HZO [Cmmm, #65], Ta interstitial (Ta(i)) by HSE06 → nearest-neighbor Ta-O distance (charge state -2) 2.18 Å, nearest-neighbor Ta-O distance (charge state -3) 2.17 Å
amorphous In-Ga-Zn-O (In:Ga:Zn = 3:1:2), Zn atom (neighbours O at 1.87, 1.97, 1.98 and 2.01 Å; nearest metal Zn at 2.85 Å), pristine, quenched model 5 by HSE06 ΔSCF on r2SCAN geometries (remark: not checked against measurements; a learned potential made the glass) → Zn 2p core-level shift (CLS) from the mean Zn binding energy in the pristine film 0.01 eV
bare Ru(0001) surface, tetrakis(dimethylamido)hafnium adsorbed on a full inhibitor layer of 3-hexyne (bound by hexyne → C6H9* + ½ H2; 3.2 per nm²), less one molecule per cell,, supercell area 1.57 nm², p_gas = 10 Pa by transition-state theory on optB88-vdW//r2SCAN+rVV10 (remark: not checked against measurements; a better pose may have been missed; with estimated vibrations) → log10 of the equilibrium fractional coverage by the intact molecule at 250 °C, ignoring reactions -8.0
Ta-site Mo in amorphous Ta2N, averaged over sites by PBEsol on r2SCAN geometries (remark: not checked against measurements; a learned potential made the glass) → formation energy of the substitutional atom, bulk Mo and Ta references 0.67 eV
Si(110) covered with hydrogen except at the reacting site, band of the antisymmetric Si-Cl stretch of Cl bonded to Si (one mode per cell) at the reacting site after the step SiH2Cl2(g) → SiHCl2* + H* (at two bonded surface atoms (bare Si and bare Si)), cell area 1.3 nm² by rev-vdW-DF2 (remark: the product may have lower forms) → harmonic vibrational wavenumber ν̃ 529 cm^-1
ditantalum nitride [P-3m1, #164] by PBEsol (remark: not checked against measurements) → ħ²ω_p² (Drude, E ∥ a) 32.1 eV², squared Drude plasma frequency (ħω_p)² along c 48.7 eV²
titanium nitride [Fm-3m, #225], close-packed ledge of type B (triangular microfacet) on the (111) surface, N-terminated,, 1 ML step without reconstruction, from vicinal (332) (w_terrace = 13.8 Å), 2nd most stable step-edge termination at mid-range μ in PBEsol, CN_min = 2 (N), ΔN_N = +0.33 per period referenced to bulk and terraces by r2SCAN+rVV10 on rescaled PBEsol geometries (remark: this method missed its lab check; a single point with large forces left, so relaxing it would change the energy; may include a rearrangement that the flat terrace's cell can't make; the unreconstructed terrace may be unstable against steps) → step formation energy per period at chemical potentials midway between the elemental limits 2168 meV, step energy per unit length at chemical potentials midway between the pure-element limits 724.1 meV/Å, ledge energy per edge period in equilibrium with a pure titanium reservoir 2850 meV, ledge energy per edge period in equilibrium with a pure nitrogen reservoir 1486 meV
gaseous Ru(CO)2(NMe3), name: dicarbonyl(trimethylamine)ruthenium by ωB97M-V//ωB97X-D3(BJ) (remark: not checked against measurements) → adiabatic ionisation energy to the rearranged cation 6.07 eV